We ran GGA-PBEsol on (Hf, C)-codoped rock-salt Al₀.₆₇Sc₀.₃₃N with 2.08% of the cations replaced by Hf and 2.08% of the anions by C (zero pressure, one Al₃₁Sc₁₆HfCN₄₇ SQS) (remark: the same calculation in r2SCAN+rVV10 missed its lab check) and found that its ΔE relative to wurtzite is 23.3 meV per formula unit.

We ran HSE06+D3(BJ)//r2SCAN+rVV10 on a 2-atom Ni cluster on β-Si₃N₄(101̄0) with 4.5 NH₂ and 4.5 NH per nm² (lowest-energy isomer identified, without surface reaction) (remark: the same calculation in r2SCAN+rVV10 missed its lab check; a lower flat form between the capping groups may have been missed; rests on an intact structure that is metastable against reacting with the surface) and found that its E_bind per atom, free-atom reference (positive = stable) is 2.06 eV.